First-principles data

Task: estimate the r²SCAN result for a rutile CrO$_2$(100) slab in P4$_2$/mnm (4.4 Å film).
Answer: N(E) within ~0.2 eV of E$_F$ 0.201 states/eV per atom, spin polarization near E$_F$ 100 % and maximum local spin moment 2.239 μB

Task: estimate the HSE06 result for Rb2PdPtO4 in Amm2.
Answer: N(E) within ~0.2 eV of E$_F$ 0.512 states/eV per atom

Task: estimate the BEEF-vdW result for the (100) surface of MgPt5Pd2 in I4/mmm (5.8 Å film).
Answer: N(E) within ~0.2 eV of E$_F$ 1.403 states/eV per atom

Q: What does r²SCAN give for a Ti$_5$In$_2$Sb(100) slab in I4/mmm (6.2 Å film)?
A: The N(E) within ~0.2 eV of E$_F$ is 1.157 states/eV per atom.

Q: What does r2SCAN+rVV10+SOC give for a ZnInF$_6$(11-20) slab in R-3 (7.9 Å film)?
A: The N(E) within ~0.2 eV of E$_F$ is 0.722 states/eV per atom.

Q: What does MS-PBEl give for a Ni$_5$Si(001) slab in Pmmn (9.8 Å film)?
A: The N(E) within ~0.2 eV of E$_F$ is 0.836 states/eV per atom, the spin polarization near E$_F$ is -37.85 % and the maximum local spin moment is 0.669 μB.

Q: What does HSE06 give for a VGeSb(100) slab in P4/nmm (7.2 Å film)?
A: The N(E) within ~0.2 eV of E$_F$ is 0.212 states/eV per atom, the spin polarization near E$_F$ is -61.28 % and the maximum local spin moment is 2.080 μB.

Q: What does PBEsol give for Ta$_3$Pd in Cmmm?
A: The N(E) within ~0.2 eV of E$_F$ is 0.929 states/eV per atom and the ⟨v$_F$⟩ is 4.151 10⁵ m/s.

Task: estimate the r²SCAN result for an Ag$_2$CuIn$_4$(110) slab in C2/m (4.1 Å film) (remark: doubtful).
Answer: N(E) within ~0.2 eV of E$_F$ 0.434 states/eV per atom

Q: What does WC give for the (110) surface of SnPtGe in F-43m (11.0 Å film) (remark: doubtful)?
A: The N(E) within ~0.2 eV of E$_F$ is 0.437 states/eV per atom.

Task: estimate the r2SCAN+rVV10 result for the (100) surface of CoPdP in P4/nmm (5.3 Å film).
Answer: N(E) within ~0.2 eV of E$_F$ 0.523 states/eV per atom

Q: What does r2SCAN+SOC give for a TiTa$_2$Mo$_6$(11-20) slab in P-31m (7.7 Å film)?
A: The N(E) within ~0.2 eV of E$_F$ is 0.863 states/eV per atom.

Task: estimate the LDA result for MnPt$_7$Si$_2$ in I4/mmm (remark: not the ground state).
Answer: N(E) within ~0.2 eV of E$_F$ 0.438 states/eV per atom, spin polarization near E$_F$ 9.60 % and maximum local spin moment 3.871 μB

Q: What does HSE06 give for a (001) film of Ru$_2$Co$_3$ (about 13 Å thick ({110} on the underlying cubic axes), with Ir for the outermost Ru)?
A: The N(E) within ~0.2 eV of E$_F$ is 0.484 states/eV per atom, the spin polarization near E$_F$ is -27.64 % and the maximum local spin moment is 2.290 μB.

Task: estimate the PBEsol result for a (100) film of RhPdAs (about 8 Å thick (on the ordered crystal's own axes), with Co for the outermost Rh).
Answer: N(E) within ~0.2 eV of E$_F$ 0.712 states/eV per atom, spin polarization near E$_F$ -3.70 % and maximum local spin moment 0.226 μB

Task: estimate the HISS+SOC result for the (110) surface of MoPt2Ag in P4/mmm (7.9 Å film).
Answer: N(E) within ~0.2 eV of E$_F$ 0.526 states/eV per atom

Q: What does HSE12s give for a HfNb$_2$MoC$_4$(010) slab in C2/m (4.7 Å film)?
A: The N(E) within ~0.2 eV of E$_F$ is 0.398 states/eV per atom.

Task: estimate the PBEsol result for Cu$_2$GeSe$_2$Te in Imm2.
Answer: N(E) within ~0.2 eV of E$_F$ 0.086 states/eV per atom

Task: estimate the AM05 result for a Co$_2$NiAl$_4$(11-20) slab in R3m (6.8 Å film).
Answer: N(E) within ~0.2 eV of E$_F$ 0.880 states/eV per atom, spin polarization near E$_F$ -32.82 % and maximum local spin moment 1.240 μB

Task: estimate the PBEsol result for Hf$_4$GaGeC$_2$ in P-6m2.
Answer: N(E) within ~0.2 eV of E$_F$ 0.326 states/eV per atom, shear modulus (VRH average) 108.7 GPa, Young's modulus (Voigt–Reuss–Hill average) 265.3 GPa, elastic constant C$_{11}$ 302.3 GPa, elastic constant C$_{12}$ 80.45 GPa and elastic constant C$_{13}$ 94.26 GPa

Q: What does HISS give for a Rh$_3$Pt(0001) slab in P6$_3$/mmc (8.8 Å film)?
A: The N(E) within ~0.2 eV of E$_F$ is 0.986 states/eV per atom.

Task: estimate the HSE06 result for a (110) film of Ti$_3$RhPt$_2$ (about 8 Å thick ({110} on the underlying tetragonal axes)).
Answer: N(E) within ~0.2 eV of E$_F$ 0.796 states/eV per atom

Q: What does TASK give for a CuZn$_3$Ga(110) slab in Cmcm (8.1 Å film)?
A: The N(E) within ~0.2 eV of E$_F$ is 0.262 states/eV per atom.

Task: estimate the BEEF-vdW result for the (100) surface of LaSnSe in P4/nmm (16.7 Å film) (remark: doubtful).
Answer: N(E) within ~0.2 eV of E$_F$ 0.459 states/eV per atom